Calculated properties

1. monoclinic gallium oxide, V_Ga-Ti_Ga associate, charge 0, spin 1, on the Ga site with 4 O at a mean 1.84 Å and the Ga site with 4 O at a mean 1.84 Å, about C2h symmetry, nucleus: Ga with 6 O at 1.92 to 2.08 Å, 1.98 Å from the atom with the most spin, mean of 4 alike: hybrid DFT (HSE06) (remark: the isotropic part lacks core polarization) principal value of A(⁶⁹Ga) closest to zero -42.3 MHz, intermediate-magnitude principal value of the ⁶⁹Ga hyperfine tensor -42.6 MHz, principal value of A(⁶⁹Ga) with the greatest magnitude -43.1 MHz